Simulation summary

r2SCAN predicts that Y3ZnN (space group Pm-3m) has a mean atoms-in-molecules (AIM) charge on Y of 1.48 e, a mean atoms-in-molecules (AIM) charge on Zn of -2.36 e and a mean atoms-in-molecules (AIM) charge on N of -2.09 e. r2SCAN predicts that Zr6RuBi2 intermetallic (space group P-62m) has a mean atoms-in-molecules (AIM) charge on Zr of 1.00 e, a mean atoms-in-molecules (AIM) charge on Ru of -2.58 e and a mean atoms-in-molecules (AIM) charge on Bi of -1.69 e. r2SCAN predicts that B1 C2 F2 La3 (space group Pnma) has a mean atoms-in-molecules (AIM) charge on La of 1.73 e, a mean atoms-in-molecules (AIM) charge on B of 0.94 e, a mean atoms-in-molecules (AIM) charge on C of -2.20 e and a mean atoms-in-molecules (AIM) charge on F of -0.87 e. r²SCAN+rVV10 gives Sr3TeS2 (space group Immm) a mean atoms-in-molecules (AIM) charge on Sr of 1.51 e, a mean atoms-in-molecules (AIM) charge on Te of -1.45 e and a mean atoms-in-molecules (AIM) charge on S of -1.54 e.